{"compound": "Sn-doped GaN (P63mc, 6.25% of Ga sites substituted, 2.7×10²¹ cm⁻³)", "system": "neutral dopants arranged periodically, fixed undoped r2SCAN cell, without spin-orbit interaction", "method": "TASK on r²SCAN geometries", "remark": "the same calculation in HSE06 missed its lab check; the Fermi level is uncertain", "Fermi energy referenced to the VBM [eV]": 4.341, "blue shift of the absorption edge [eV]": 1.685}
{"compound": "the gas-phase dissociative electron attachment e⁻ + Mg(OMe)2 → Mg(OMe)⁻ + OCH3", "method": "CCSD(T)//ωB97X-D3(BJ)", "remark": "not checked against measurements", "0 K thermochemical threshold energy [eV]": 2.95}
{"compound": "the gas-phase ion-pair formation e⁻ + SiEt(OMe)2 → SiEt(OMe)⁺ + OCH3⁻ + e⁻", "method": "PBE0-D3(BJ)//ωB97X-D3(BJ)", "remark": "not checked against measurements", "0 K thermochemical threshold energy [eV]": 9.52}
{"compound": "an adlayer of CH3 on Co/Si-terminated CoSi(100)", "system": "1.17 nm² cell", "method": "rev-vdW-DF2", "remark": "the surface itself rearranges; at best metastable in rev-vdW-DF2", "Φ at 13.7 adsorbates per nm² [eV]": 4.19, "mean net charge per adsorbate from Bader analysis, coverage 13.7 per nm² [e]": -0.45}